Simulation summary

polar orthorhombic (Pca21) HfO2 with Tb on 6.25% of the cation sites and compensating vacancies on 1.56% of the O sites, stress-free, one quasi-random Hf30Tb2O63 cell, lowest unconstrained path found for polarization reversal in 32 formula units
functional: HSE06 on r2SCAN+rVV10 geometries
remark: 4f levels left out
calculated band gap (at the transition state): 5.0 eV

SrZrO3 perovskite (1 Zr_Sr + 1 Sr vacancy per 8 f.u.), lowest arrangement found, stress-free, space group Pmm2
functional: DD-PBE0 on r2SCAN+rVV10 geometries
remark: not checked against measurements
calculated band gap: 5.7 eV

AlN in the flat-layer P6_3/mmc-type hexagonal structure (planarity imposed), with Mg on 8.33% and Ti on 8.33% of cation sites, clamped to the wurtzite phase's (0001) plane at -2% biaxial strain, one quasi-random Al40Mg4Ti4N48 cell
functional: DFT-LDA
remark: the same calculation in HSE06 missed its lab check
calculated band gap (counting any defect levels): 1.1 eV

La- and Ta-codoped o-ZrO2 (Pca2₁), La at 6.25% and Ta at 6.25% of the cation sublattice, (001) film at +2% biaxial strain, one quasi-random Zr28La2Ta2O64 cell, uniform polarization reversal through the tetragonal structure
functional: HSE06 on r2SCAN+rVV10 geometries
remark: the tetragonal structure is distorted
calculated band gap (at the transition state): 5.5 eV

bilayer of GaSe-type GaInSe2 (Se-In-Ga-Se from the bottom) on GaSe-type GaInSe2 (Se-Ga-In-Se from the bottom) in AbbA BaaB stacking, sites lettered from the bottom, anions in capitals
functional: HSE06 on r2SCAN+rVV10 geometries
remark: not checked against measurements
calculated band gap: 1.9 eV

antipolar orthorhombic (Pbca) ZrO2 with Al on 12.5% of the cation sites and compensating vacancies on 3.12% of the O sites, clamped to the polar phase's (001) plane at -2% biaxial strain, in its own lowest orientation, one quasi-random Zr28Al4O62 cell
functional: DFT (PBEsol)
remark: not checked against measurements
calculated band gap (counting any defect levels): 3.4 eV

polar orthorhombic (Pca21) ZrO2 with Lu on 6.25% of the cation sites and compensating vacancies on 1.56% of the O sites, (001) film at 0% biaxial strain, one quasi-random Zr30Lu2O63 cell, uniform polarization reversal with oxygen crossing the cation planes, through Pbcm
functional: HSE06 on r2SCAN+rVV10 geometries
calculated band gap (at the transition state): 4.6 eV

La:HfO2 in the antipolar Pbca phase with 12.5% cation-site substitution and compensating vacancies on 3.12% of the O sublattice, dopants filling adjacent polar-phase (010) cation planes in turn, stress-free, Hf28La4O62 cell
functional: HSE06 on r2SCAN+rVV10 geometries
remark: not checked against measurements
calculated band gap (counting any defect levels): 4.9 eV

sphalerite-type ZnO with Y occupying 8.33% of the cation sublattice and compensating vacancies occupying 4.17% of it, stress-free, one quasi-random Zn42Y4O48 cell
functional: r2SCAN+rVV10
remark: the same calculation in HSE06 missed its lab check
calculated band gap (counting any defect levels): 1.5 eV

wurtzite Al0.75Sc0.25N:Hf with 6.25% cation-site substitution and 2.08% of cation sites vacant for charge compensation, (0001) film at +2% biaxial strain, one quasi-random Al32Sc12Hf3N48 cell, lowest unconstrained path found for polarization reversal in 48 formula units
functional: HSE06 on r2SCAN+rVV10 geometries
calculated band gap (at the transition state): 3.5 eV

layered hexagonal (held flat) AlN with Zn on 25% of the cation sites and Ge on 25% of the cation sites, stress-free, one quasi-random Al24Zn12Ge12N48 cell
functional: HSE06 on r2SCAN+rVV10 geometries
remark: this method missed its lab check
calculated band gap (counting any defect levels): 1.9 eV

periodic (001) heterostructure of alternating BaTiO3 and BaSnO3 perovskite layers, 1 and 1 cation planes in turn, stress-free, space group Amm2
functional: DFT (PBEsol)
remark: not checked against measurements
calculated band gap: 2.3 eV

polar orthorhombic (Pca21) Hf0.5Zr0.5O2 with Ba on 3.12% of the cation sites and compensating vacancies on 1.56% of the O sites, clamped to the polar phase's (111) plane at -3% biaxial strain, in its own lowest orientation, one quasi-random Zr16Hf15BaO63 cell
functional: HSE06 on r2SCAN+rVV10 geometries
remark: not checked against measurements
calculated band gap (counting any defect levels): 5.4 eV

TiO2:Dy,Ta (rutile, 1 Dy_Ti + 1 Ta_Ti in 16 f.u.), lowest arrangement found, stress-free, space group Cm
functional: r2SCAN+rVV10
remark: not checked against measurements; the rutile cell can't hold a distortion that may lower it; 4f levels left out
calculated band gap: 2.2 eV

polar orthorhombic (Pca21) Hf0.5Zr0.5O2 with Sn on 6.25% of the cation sites, (111) film at +2% biaxial strain, one quasi-random Hf15Zr15Sn2O64 cell
functional: DFT-LDA
remark: not checked against measurements
calculated band gap (counting any defect levels): 3.6 eV

a (111) superlattice of rock-salt MgO and ZnO, 3 and 1 cation planes in turn, stress-free, space group R-3m
functional: HSE06 on r2SCAN+rVV10 geometries
remark: not checked against measurements
calculated band gap: 5.3 eV

an antiparallel bilayer of MgCl2 on SnS2 in AbC BaC stacking, sites lettered from the bottom, anions in capitals, strained to a common lattice
functional: optB86b-vdW
remark: not checked against measurements
calculated band gap: 1.5 eV

polar orthorhombic (Pca21) ZrO2 with Sc on 12.5% of the cation sites and compensating vacancies on 3.12% of the O sites, clamped to the polar phase's (001) plane at 0% biaxial strain, in its own lowest orientation, one quasi-random Zr28Sc4O62 cell
functional: HSE06 on r2SCAN+rVV10 geometries
remark: not checked against measurements
calculated band gap (counting any defect levels): 5.2 eV

Al0.67Sc0.33N in the flat-layer P6_3/mmc-type hexagonal structure (planarity imposed), with Ca on 2.08% and Si on 2.08% of cation sites, stress-free, one quasi-random Al30Sc16SiCaN48 cell
functional: r2SCAN+rVV10
remark: the same calculation in HSE06 missed its lab check
calculated band gap (counting any defect levels): 2.0 eV

NaCl-type MgO supercell (16 f.u.) with 1 Al and 1 Li substituting for Mg, lowest arrangement found, stress-free, space group I4/mmm
functional: DFT (PBEsol)
remark: not checked against measurements
calculated band gap: 4.8 eV

wurtzite AlN with In on 4.17% of the cation sites and La on 4.17% of the cation sites, stress-free, one quasi-random Al44In2La2N48 cell
functional: HSE06 on r2SCAN+rVV10 geometries
remark: this method missed its lab check
calculated band gap (counting any defect levels): 4.4 eV

h-BN-like Zn0.67Mg0.33O with 4.17% Al and 2.08% compensating vacancies on the cation sublattice, constrained to be planar, stress-free, one quasi-random Zn29Mg16Al2O48 cell
functional: HSE06 on r2SCAN+rVV10 geometries
remark: this method missed its lab check
calculated band gap (counting any defect levels): 3.2 eV

monoclinic (P21/c) Hf0.5Zr0.5O2 with Zn on 3.12% of the cation sites and compensating vacancies on 1.56% of the O sites, clamped to the polar phase's (111) plane at 0% biaxial strain, in its own lowest orientation, one quasi-random Zr16Hf15ZnO63 cell
functional: HSE06 on r2SCAN+rVV10 geometries
remark: not checked against measurements; the monoclinic phase is strongly distorted
calculated band gap (counting any defect levels): 5.4 eV

ferroelectric Pca21-phase ZrO2 with uncompensated V_O (3.12% of O sites), (111) film at 0% biaxial strain, Zr32O62 cell, uniform polarization reversal with oxygen crossing the cation planes, through Pbcm
functional: HSE06 on r2SCAN+rVV10 geometries
calculated band gap (at the transition state): 2.5 eV

Zn- and W-codoped o-ZrO2 (Pca2₁), Zn at 3.12% and W at 3.12% of the cation sublattice, stress-free, one quasi-random Zr30ZnWO64 cell, lowest unconstrained path found for polarization reversal in 32 formula units
functional: HSE06 on r2SCAN+rVV10 geometries
calculated band gap (at the transition state): 4.5 eV

polar orthorhombic (Pca21) HfO2 with Gd on 6.25% of the cation sites and compensating vacancies on 1.56% of the O sites, clamped to the polar phase's (111) plane at -3% biaxial strain, in its own lowest orientation, one quasi-random Hf30Gd2O63 cell
functional: r2SCAN+rVV10
remark: not checked against measurements; 4f levels left out
calculated band gap (counting any defect levels): 4.3 eV

antipolar orthorhombic (Pbca) HfO2 doped with 6.25 cat.% Y, charge-compensated by oxygen vacancies on 1.56% of the O sites, clamped to the polar phase's (001) plane at -2% biaxial strain, in its own lowest orientation, one quasi-random Hf30Y2O63 cell
functional: HSE06 on r2SCAN+rVV10 geometries
remark: not checked against measurements
calculated band gap (counting any defect levels): 5.5 eV

monoclinic (P21/c) HfO2 with Ca on 6.25% of the cation sites and Ta on 12.5% of the cation sites, stress-free, one quasi-random Hf26Ta4Ca2O64 cell
functional: HSE06 hybrid DFT
remark: not checked against measurements
calculated band gap (counting any defect levels): 5.2 eV

antipolar orthorhombic (Pbca) ZrO2 doped with 6.25 cat.% Ba, charge-compensated by oxygen vacancies on 3.12% of the O sites, clamped to the polar phase's (111) plane at -2% biaxial strain, in its own lowest orientation, one quasi-random Zr30Ba2O62 cell
functional: HSE06 on r2SCAN+rVV10 geometries
remark: not checked against measurements
calculated band gap (counting any defect levels): 5.4 eV

Ruddlesden-Popper Ba4Hf3O10, (001) film at 0% biaxial strain, space group I4/mmm
functional: HSE06 on r2SCAN+rVV10 geometries
remark: not checked against measurements
calculated band gap: 5.2 eV

tetragonal (P42/nmc) Hf0.25Zr0.75O2 with Ba on 3.12% of the cation sites and compensating vacancies on 1.56% of the O sites, stress-free, one quasi-random Zr24Hf7BaO63 cell
functional: HSE06 hybrid DFT
remark: not checked against measurements; the tetragonal cell is distorted, and is tetragonal only on average
calculated band gap (counting any defect levels): 5.6 eV

polar orthorhombic (Pca21) HfO2 with Ba on 3.12% of the cation sites and W on 3.12% of the cation sites, stress-free, one quasi-random Hf30BaWO64 cell, uniform polarization reversal through the tetragonal structure
functional: HSE06 on r2SCAN+rVV10 geometries
remark: the tetragonal structure is distorted
calculated band gap (at the transition state): 4.3 eV